Calculated properties

When tetragonal Ba1 Pt2 S3 (space group P4_12_12) (temperature: 300) is calculated with Boltzmann equation in r2SCAN, the mean lattice thermal conductivity at 300 K by the Boltzmann equation in r2SCAN is 1.45 W/(m K), the lattice thermal conductivity in its worst direction at 300 K by the Boltzmann equation in r2SCAN is 1.26 W/(m K), the ratio of the best direction's lattice thermal conductivity to the worst's at 300 K by the Boltzmann equation in r2SCAN is 1.22, the mean width of the phonons, as a share of their frequency, in r2SCAN at 300 K is 2.9 % and the share of the lattice thermal conductivity that is tunnelling between modes in r2SCAN at 300 K is 17 %.
We ran Boltzmann equation in r2SCAN+rVV10 on tetragonal ordered BeTe0.5Se0.5 (space group P-4m2) (temperature: 300, grain: 20) and found that its mean lattice thermal conductivity at 300 K by the Boltzmann equation in r2SCAN is 49.69 W/(m K), its lattice thermal conductivity in its worst direction at 300 K by the Boltzmann equation in r2SCAN is 40.94 W/(m K), its ratio of the best direction's lattice thermal conductivity to the worst's at 300 K by the Boltzmann equation in r2SCAN is 1.32, its mean width of the phonons, as a share of their frequency, at 300 K by the Boltzmann equation in r2SCAN is 0.29 %, its share of the lattice thermal conductivity that is tunnelling between modes at 300 K by the Boltzmann equation in r2SCAN is 0.09 % and its mean lattice thermal conductivity in r2SCAN with dispersion forces at 300 K in grains of 20 nm is 7.8 W/(m K).